Simulation summary

formula; case; method; remark; desorption energy of the etching product [eV]
(001) facet of CuCl2; reaction Cu(tfac)2* → Cu vacancy + Cu(tfac)2(g) (tfac = trifluoroacetylacetonate) at a top Cu atom (originally bonded to 4 Cl), 1.67 nm² slab cell; rev-vdW-DF2//r2SCAN+rVV10; "not checked against measurements; a lower magnetic state may exist; a state is an ion pair, not a neutral adsorbed molecule; its electronic state is in doubt"; 1.41